Simulation summary

formula, space group, case, functional, remark, result
α-cristobalite SiO2(101) surface with 4.9 single silanol groups per nm², -, "band of the rock of CH3 bonded to Si (mixed with the antisymmetric Si-C stretch of CH3 bonded to Si; the 2nd highest in wavenumber of 3 such; 2 modes per cell) at the reacting site after the step Hf-O-H* + SiMe3(NMe2) → Hf-O-SiMe3* + HNMe2 (earlier: HfCl4 binds at O-H and loses Cl as HCl, then H2O replaces the grafted group's Cl with OH, releasing HCl (three times)), in-plane cell area of 1.6 nm²", r²SCAN+rVV10, the product may have lower forms, share of the named motion in the band 59 %
Ga-site Al near the a-Al2O3/a-InGaZnO4 interface, -, "0.3 Å from interface 2 in a-InGaZnO4, coordinated by 5 O", r²SCAN, one site in one model; shallow levels aren't counted, stable charge with the Fermi level at the VBM of amorphous InGaZnO4 2 e; stable charge with the Fermi level at the CBM of amorphous InGaZnO4 0.00 e
a-In–Ga–Zn–O with cation ratio In:Ga:Zn = 2:3:1, -, "O atom (bonded to 1 In and 2 Ga; to 2 In and 2 Ga without the defect; 3.83 Å from the defect) at interstitial H (charge +1; as a hydroxyl; nearest metals Zn at 2.5 Å, Ga at 2.6 Å, In at 2.6 Å, In at 2.7 Å and In at 2.7 Å)", LAK on r²SCAN geometries, such values missed their lab check; a learned potential made the glass, quadrupole coupling C_Q of ¹⁷O 4.51 MHz
SnO2 (P42/mnm) with I on 2.08% of the O sites (1.1×10²¹ cm⁻³), -, "periodic array of neutral dopants, at the undoped r2SCAN lattice, site symmetry m, no spin-orbit coupling", LAK on r²SCAN geometries, "the same calculation in HSE06 missed its lab check; another form is close in energy, and other methods may prefer it", calculated change in the band gap on doping (between the host-like band edges) 0.174 eV
bilayer of a-HfO2 on top of a-In3GaZn2O8, -, O atom (bonded to 3 Hf at 2.06 to 2.18 Å; 2.5 Å from the defect's centre; 0.8 Å into the amorphous HfO2 from the interface) at N on O's site with added H (charge 0; 0.9 Å into the amorphous In3GaZn2O8 from the interface) in a stack, HSE06, one small model of the interface, intrinsic-atomic-orbital (IAO) charge of O (ground state) -0.78 e
4H-SiC (P63mc) with Zn on 2.78% of the C sites (1.3×10²¹ cm⁻³), -, "periodic array of neutral dopants, site beside 4 Si (hexagonal), at the undoped r2SCAN lattice, site symmetry 3m, no spin-orbit coupling", TASK on r²SCAN geometries, "not checked against measurements; another form is close in energy, and other methods may prefer it", calculated mean energy of the lowest minority-spin impurity band in the gap (above the valence band edge) 1.38 eV; calculated bottom of the lowest minority-spin impurity band in the gap (above the valence band edge) 1.26 eV; calculated top of the lowest minority-spin impurity band in the gap (above the valence band edge) 1.46 eV; filling of the lowest minority-spin impurity band in the gap 100 %; share on Zn of the lowest minority-spin impurity band in the gap 30 %; share on Zn's neighbors of the lowest minority-spin impurity band in the gap 30 %
TiF3(CO)⁺ + F + 2e⁻ channel in electron ionization of gaseous TiF4(CO), -, -, CCSD(T)//ωB97X-D3(BJ), not checked against measurements, thermochemical threshold energy at 0 K 13.72 eV
amorphous In-Zn oxide (In:Zn = 2:1), -, "O atom (bonded to 4 In; 3.16 Å from the defect) at an O vacancy holding two H (charge 0; as two H on metals; the missing O was bonded to 4 In; nearest metals In at 1.9 Å, In at 2.1 Å, In at 2.4 Å, In at 2.6 Å and In at 3.4 Å)", HSE06 on r²SCAN geometries, such values missed their lab check; a learned potential made the glass, quadrupole coupling C_Q of ¹⁷O 1.54 MHz
CuAu-I ordered InGaAs2, P-4m2, "Te on As's site next to a vacancy of Ga, an ordered alloy, in its lowest form at each charge", r²SCAN, not checked against measurements, transition level above valence band (-1/-2) 0.21 eV; pressure coefficient of the transition level's height above the valence band (-1/-2) -2 meV/GPa; pressure coefficient of the transition level's depth below the conduction band (-1/-2) 98 meV/GPa
adsorbate-free W (110) facet, -, "surface W atom (bonded to H and 10 W, and to Si of the adsorbate; level with the adsorbate-free surface's top heavy atom; one of 2 alike) beside intact adsorbed SiH2Cl2, surface coverage 0.88 nm⁻²", r²SCAN on r²SCAN+rVV10 geometries, "at best metastable, as a reacted form is lower", "Bader charge of W (ground state) 0.15 e; Bader charge of W (with the core hole, counting its charge) -0.49 e"
InGaZnO4 quenched into the amorphous state at 3 K ps⁻¹, -, "O atom (neighbours Ga at 1.90 Å (which has 4 O), Ga at 1.91 Å (4 O), In at 2.31 Å (7 O), In at 2.63 Å (5 O); 2.82 Å from the defect) at an O vacancy holding two H (charge 0; as two H on metals; the missing O was bonded to 2 In and 2 Zn; nearest metals In at 2.0 Å, Zn at 2.0 Å, Zn at 2.2 Å, In at 2.7 Å and Ga at 3.3 Å)", r²SCAN, not checked against measurements; a learned potential made the glass; with the core hole its sign may differ, initial-state O 1s binding-energy shift (relative to its element's mean in the defect-free film) 0.37 eV; initial-state O 1s binding-energy shift (relative to the same atom without the defect) 0.35 eV
"one HF molecule on a free-standing h-BN sheet one atomic layer thick with a hole made by removing 16 atoms in four pyrene-fused rings, its 10 edge atoms each bearing a single H", -, "the two faces of the relaxed defect are inequivalent, one labelled upper", HSE06-D3(BJ) on r²SCAN+rVV10 geometries, "r2SCAN+rVV10 missed its lab check on the few such cases measured; partly strain, at r2SCAN+rVV10's lattice constant", barrier to pass through the sheet from its deepest physisorption well 0.12 eV
"gas-phase protolytic release of cyclopentadiene from CpRh(butadiene) by HBr, leaving Rh(CH2CHCHCH2)Br", -, -, transition-state theory with Eckart tunneling on PBE0-D3(BJ)//ωB97X-D3(BJ), the same calculation in ωB97M-V missed its lab check on rates, "log10 of the rate constant in cm³ molecule⁻¹ s⁻¹ (100 °C, high-pressure limit) -23.8; log10 of the rate constant in cm³ molecule⁻¹ s⁻¹ (200 °C, high-pressure limit) -21.7; log10 of the rate constant in cm³ molecule⁻¹ s⁻¹ (300 °C, high-pressure limit) -20.3; log10 of the rate constant in cm³ molecule⁻¹ s⁻¹ (400 °C, high-pressure limit) -19.3"
Ga7AlAs8 (gallium aluminum arsenide), "F-43m, #216", "scandium dopant on an aluminum site (ScAl), alloy with an ordered atomic arrangement", r²SCAN, -, "distance from the Sc atom to its nearest neighbour, As (charge 0) 2.59 Å; displacement of the Sc atom from the lattice site (charge 0) 0.08 Å"
the gas-phase protolysis SiI(OCH3)3 + HI → SiI2(OCH3)2 + CH3OH, -, -, PW6B95-D3(BJ)//ωB97X-D3(BJ), the same calculation in ωB97M-V missed its lab check on activation energies, "activation enthalpy at 298 K (from separated reactants, singlet path) 74.2 kJ/mol"
zincblende GeSi, -, "oxygen dopant on a germanium site (OGe), charge state -1, 1 unpaired e⁻, O relaxed off-site like an interstitial next to a vacancy, ordered model, free-carrier scattering excluded, N_d = 1×10²⁰ cm⁻³", HSE06 (partly with r²SCAN force constants) + T-matrix and Boltzmann transport, "the same calculation in r2SCAN missed its lab check on dopants that give free carriers; leaves out scattering by the defect's spin or reorientation; from a small supercell, whose images affect the defect strongly; the real, disordered material conducts heat much less well", mean phonon-defect scattering rate from the mass change alone (0.5 THz) 0.0056 ns⁻¹; mean phonon-defect scattering rate from the mass change alone (1 THz) 0.089 ns⁻¹; mean phonon-defect scattering rate from the mass change alone (1.5 THz) 0.46 ns⁻¹; mean phonon-defect scattering rate from the mass change alone (2 THz) 1.5 ns⁻¹; mean phonon-defect scattering rate from the mass change alone (3 THz) 13 ns⁻¹; mean phonon-defect scattering rate from the mass change alone (4 THz) 53 ns⁻¹